Simulation summary

## K4Ti3S14 (C2/c, monoclinic), (11-1) surface plane, terminated by K over S
r²SCAN results
outward relaxation of surface K atoms relative to the slab center: -0.45 Å

## Hf(HPO4)2·H2O (P21/c, monoclinic), Cl incorporated on the O sublattice (Cl(O)), Wyckoff position 4e at (0.27, 0.72, 0.77)
r2SCAN+rVV10 with HSE06 band edges results
ε(1+/1-) − Ev: 4.33 eV
Ec − ε(1+/1-): 3.35 eV

## Mg2VN3 (Cmc21, orthorhombic), vacancy on the N sublattice (v(N)), 8b site (0.15, 0.18, 0.58), under growth conditions most favorable to the defect
r2SCAN with HSE06 band edges results
remark: further charges may be stable
formation energy with the Fermi level at midgap: 0.97 eV

## ZnGa2Se4 (P-42m, tetragonal), vacancy on the Ga sublattice (V(Ga)), under the most favorable growth conditions for the defect
r2SCAN with HSE06 band edges results
remark: further charges may be stable
formation energy with the Fermi level at midgap: 1.78 eV

## double perovskite Ba2DySbO6, Zr incorporated on the Dy sublattice (Zr(Dy))
HSE06 results
remark: 4f levels left out
ε(1+/1-) − Ev: 4.49 eV
Ec − ε(1+/1-): 1.14 eV

## beta-Si3N4, Ti–C defect pair (Ti(Si)–C(Si))
r²SCAN results
remark: some electrons of C_Si–Ti_Si(-4) may be the host's own; C_Si–Ti_Si(-4) may not be converged
ε(3-/4-) − Ev: 4.60 eV

## NbVCr (Imma, orthorhombic), (110) surface plane, terminated by half a layer of VCr over Nb
r²SCAN results
outward relaxation of surface V atoms relative to the slab center: -0.06 Å
outward relaxation of surface Cr atoms relative to the slab center: -0.04 Å

## Hf2Ga (I4/mcm, tetragonal), Zr at infinite dilution
r²SCAN results
remark: it replaces Hf; with a chemical potential of -0.09 eV for the replaced atom
solution energy referenced to the solute's elemental chemical potential: -0.16 eV

## Y4GeTe4 (C2/m, monoclinic), I incorporated on the Te sublattice (I(Te)), 4i site at (0.4, 0, 0.6), under the growth conditions most favorable for the defect
r2SCAN+rVV10 with HSE06 band edges results
formation energy with the Fermi level at midgap: -0.17 eV

## NiZnxSc1−xSb (x = 0.476) (F-43m, cubic), disordered solid solution
r²SCAN results
volume per atom: 18.1 Å³/atom

## Sr2ScIrO6 (C2/m, monoclinic), (11-1) surface plane, terminated by Sr2O2 over O
r²SCAN results
vacuum work function: 2.89 eV

## SiO2, V(O)-mediated N(O) diffusion, α-quartz, charge state -1
RPA+ on r2SCAN's orbitals results
remark: At the highest saddle the closed shell isn't the lowest electronic state; this method missed its lab check
migration energy barrier in the [0 0 1] direction: 4.84 eV

## BiInS3 (Pnma, orthorhombic), S on the In site (S(In)), under the most favorable growth conditions for the defect
r2SCAN+rVV10 with HSE06 band edges results
E_f(q = +1, EF = E_VBM): 0.30 eV
E_f(q = 0, EF = E_VBM): 1.65 eV
E_f(q = -1, EF = E_VBM): 3.05 eV

## AgCuGa2Te2Se2 (C2, monoclinic), Te on the Se site (Te(Se)), under the most favorable growth conditions for the defect
r2SCAN+rVV10 with HSE06 band edges results
formation energy with the Fermi level at midgap: -0.07 eV

## K2LiAlH6 (R-3m, rhombohedral), H interstitial (H(i)), Δμ from equilibrium with the host's decomposition products
r2SCAN with HSE06 band edges results
E_f(q = +1, EF = E_VBM): -0.33 eV
E_f(q = -1, EF = E_VBM): 5.09 eV

## ordered Ba0.25Sr0.75F2 (Pm-3m, cubic), vacancy on the Ba sublattice (V(Ba))
r2SCAN with HSE06 band edges results
remark: further charges may be stable
PL FWHM (300 K, electron capture, initial charge -1): 0.82 eV